Calculated properties

Compound; Symmetry; Case; Method; Remark; Result
VIr₂Zn; P4/mmm, No. 123; -; vdW-DF-cx; -; "density of states N(E) averaged over approximately EF ± 0.2 eV 0.744 states/eV per atom; mean Fermi velocity ⟨vF⟩ 4.951 10⁵ m/s"
Ti2SnPtS8; P3m1; -; r²SCAN+rVV10; -; "a-axis lattice constant 3.516 angstrom; c-axis lattice parameter 22.73 angstrom; crystal density 4.544 g/cc; average nearest-neighbour interatomic distance 2.452 angstrom; smallest first-neighbour distance of platinum 2.382 angstrom; d_max from Pt to its first coordination shell 2.384 angstrom"
CdZn₃SiO₆; R3m, No. 160; -; evGW0@r²SCAN; -; computed smallest direct gap 1.713 eV
CsTaO3; Pm-3m; -; r2SCAN; doubtful; hole eff. mass (directional harmonic avg.) 0.620 m_e
Li₇Nb₁₂N₂₄; P-1, No. 2; -; r2SCAN; -; E_form -0.65 eV per atom
C₁₀H₁₆N₂O₃S₄; C2/c, No. 15; -; r²SCAN+D3(BJ); without LO-TO splitting; highest optical phonon frequency at Γ 3267 cm^-1
HfTa; Pm-3m, No. 221; -1.5% biaxial strain in the (001) plane; HSE06; without LO-TO splitting; highest optical phonon frequency at Γ 129 cm^-1
CS₁₄; R-3m, No. 166; at 1 GPa; r²SCAN+D3(BJ); -; electron effective mass 0.53 m_e